{"formula": "Al3NPAs", "sg": "Imm2, #44", "xc": "WC", "electron effective mass [electron masses]": 0.16}
{"formula": "ordered ZrTa0.5Nb2.5S6", "sg": "P1, #1", "xc": "vdW-DF-C09", "electron effective mass [electron masses]": 0.50}
{"formula": "LiVOsPb", "sg": "F-43m", "xc": "r²SCAN", "remark": "doubtful", "electron effective mass [electron masses]": 0.82}
{"formula": "Cs2AgSb", "sg": "Cmcm", "xc": "r²SCAN", "remark": "doubtful", "electron effective mass [electron masses]": 0.47}
{"formula": "SrIrO6I", "sg": "P312, #149", "xc": "r²SCAN", "electron effective mass [electron masses]": 1.15}
{"formula": "Li5AlO4", "sg": "P2/m, #10", "xc": "DFT-LDA", "electron effective mass [electron masses]": 0.61}
{"formula": "MgZnCdHgSe4", "sg": "I-4", "xc": "rev-vdW-DF2", "electron effective mass [electron masses]": 0.06}
{"formula": "WSi3O8", "sg": "Immm, #71", "xc": "r2SCAN+D3(BJ)-ATM", "remark": "doubtful: the gap is so narrow that the bands may be inverted", "electron effective mass [electron masses]": 2.21}
{"formula": "ordered Ga0.75Al0.25As0.25Sb0.5P0.25", "sg": "Pm, #6", "xc": "GGA-PBEsol", "remark": "doubtful: the gap is so narrow that the bands may be inverted", "electron effective mass [electron masses]": 0.05}
{"formula": "Sc2SiO5", "sg": "I4_1/amd, #141", "xc": "mBEEF", "electron effective mass [electron masses]": 0.86}
{"formula": "Na3TaSeS3", "sg": "Cm, #8", "xc": "HSE", "electron effective mass [electron masses]": 1.01}
{"formula": "SrBeSbH", "sg": "P3m1, #156", "xc": "HSE", "electron effective mass [electron masses]": 0.46}